Simulation summary

HfZr2PtSe8 in C2/m, #12 by r2SCAN+D3(BJ) → formation energy -1.22 eV/atom
SnGeSSe3 in P21/m, #11 by rev-vdW-DF2 → formation energy -0.27 eV/atom
Ti2N2O in P-3m1, #164 by PBEsol → formation energy -1.83 eV/atom
CaRhFeAsP in Imm2, #44 by HSE06 (remark: doubtful: it includes the strain energy of another functional's geometry) → formation energy -0.60 eV/atom
Ge3STe2 in Cm by PBEsol → formation energy -0.14 eV/atom
Pd5SnAs2 in Immm by optB86b-vdW (remark: doubtful: it includes the strain energy of another functional's geometry) → formation energy -0.35 eV/atom
RbNaMoF6 in P312 by vdW-DF2 → formation energy -2.95 eV/atom
TiHf2NbO8 in C222, #21 by HSE06 (remark: doubtful: it includes the strain energy of another functional's geometry) → formation energy -3.27 eV/atom
RhCo3O in Pm-3m, #221 by LDA (remark: doubtful: it includes the strain energy of another functional's geometry) → formation energy -0.14 eV/atom
Hg8SeTe7 in Pmm2, #25 by PBEsol → formation energy -0.15 eV/atom
In2Al4P3Sb3 in P3m1, #156 by r2SCAN → formation energy -0.35 eV/atom
TiRuNi3Al3 in Amm2, #38 by HSE06 (remark: doubtful: it includes the strain energy of another functional's geometry) → formation energy -0.74 eV/atom
Hf3ScSb2 in P-4m2, #115 by rSCAN (remark: doubtful: it includes the strain energy of another functional's geometry) → formation energy -0.49 eV/atom
Zn3Pb4S3Se4 in R3m, #160 by PBEsol → formation energy -0.45 eV/atom
HfTi4N5 in I4/mmm by HSE06 → formation energy -1.79 eV/atom
SnCd4Te5 in R3m, #160 by SevenNet-l3i5+D3(BJ) (machine-learned potential) → formation energy -0.29 eV/atom